{"compound": "Bi₂LuO₄At", "space_group": "P4/mmm", "system": "Mg_Bi, 1 in 8", "method": "r2SCAN+rVV10", "remark": "doubtful", "net spin magnetisation per cell [μB]": 0.325, "maximum local spin moment [μB]": 0.083}
{"compound": "Pt₃MnO₆", "space_group": "Cmmm", "system": "V_O⁰ (4-fold site), 30-atom cell", "method": "r2SCAN+rVV10", "remark": "not the ground state", "net spin magnetisation per cell [μB]": 13, "maximum local spin moment [μB]": 4.252}
{"compound": "ilmenite NiTiO3", "space_group": "R-3", "system": "Ta substituting for Ni, 1 in 8", "method": "PBEsol", "remark": "not the ground state", "net spin magnetisation per cell [μB]": 11, "maximum local spin moment [μB]": 1.360}
{"compound": "AlGaB₂As₄", "space_group": "Amm2", "system": "Hg_Ga, 1 in 4", "method": "DD-RSH-CAM", "remark": "doubtful", "net spin magnetisation per cell [μB]": 0.000, "maximum local spin moment [μB]": 0.000}
{"compound": "RhYSr₃O₆", "space_group": "R3̄c", "system": "Eu_Y, 1 in 4", "method": "PBEsol+SOC", "net spin magnetisation per cell [μB]": 5.967, "maximum local spin moment [μB]": 6.073, "largest orbital moment magnitude on any atom [μB]": 0.626}
{"compound": "SiO₂", "space_group": "P6₃22", "system": "Be_Si, 1 in 12", "method": "r2SCAN", "net spin magnetisation per cell [μB]": 2}
{"compound": "GeS₂", "space_group": "I4̄2d", "system": "In_Ge, 1 in 16", "method": "PBEsol", "remark": "doubtful: the moment doesn't fit the electron count, so bands are partly filled on this k-mesh", "net spin magnetisation per cell [μB]": 0.750, "maximum local spin moment [μB]": 0.056}
{"compound": "Ba₂PI", "space_group": "R3̄m", "system": "V_Ba⁰, 28-atom cell", "method": "r2SCAN", "net spin magnetisation per cell [μB]": 2}
{"compound": "FeAs2O", "space_group": "Pmc21", "system": "neutral As vacancy (4-fold site), 32-atom cell", "method": "SOGGA", "remark": "doubtful", "net spin magnetisation per cell [μB]": 0.232, "maximum local spin moment [μB]": 3.165}
{"compound": "Ag₂SiS₃", "space_group": "Cc", "system": "Pt_Ag (site 1 of 2), 1 in 12", "method": "PBEsol", "net spin magnetisation per cell [μB]": 1, "maximum local spin moment [μB]": 0.322}
{"compound": "HfPbTl₂Se₄", "space_group": "C2/c", "system": "Pb_Tl⁰, 32-atom cell", "method": "r2SCAN+rVV10", "remark": "doubtful: the moment doesn't fit the electron count, so bands are partly filled on this k-mesh", "net spin magnetisation per cell [μB]": 0.859, "maximum local spin moment [μB]": 0.205}
{"compound": "Ga₂In₆As₅Sb₃", "space_group": "Cm", "system": "V_Sb⁰ (site 1 of 3), 32-atom cell", "method": "HSE06", "remark": "doubtful: a missing or small moment may come from starting with too little spin, or none", "net spin magnetisation per cell [μB]": 0.000, "maximum local spin moment [μB]": 0.000}
{"compound": "PbLaCsF₆", "space_group": "P3", "system": "V_F⁰ (8-fold site), 27-atom cell", "method": "PBEsol", "remark": "doubtful: the cell isn't fully relaxed", "net spin magnetisation per cell [μB]": 1, "maximum local spin moment [μB]": 0.096}
{"compound": "Ta₂O₅", "space_group": "Pmmn", "system": "In_Ta, 25% In", "method": "MGGAC", "remark": "doubtful: the moment doesn't fit the electron count, so bands are partly filled on this k-mesh", "net spin magnetisation per cell [μB]": 1.718, "maximum local spin moment [μB]": 0.747}
{"compound": "CaAl2O4", "space_group": "P21/m", "system": "V substituting for Ca, 1 in 4", "method": "r2SCAN", "net spin magnetisation per cell [μB]": 3, "maximum local spin moment [μB]": 2.451}
{"compound": "WMn₂Ba₃O₉", "space_group": "P3̄m1", "system": "V_O⁰ (next to 1 Mn and 1 W), 30-atom cell", "method": "PBEsol", "remark": "doubtful: the moment doesn't fit the electron count, so bands are partly filled on this k-mesh", "net spin magnetisation per cell [μB]": 15.19, "maximum local spin moment [μB]": 3.467}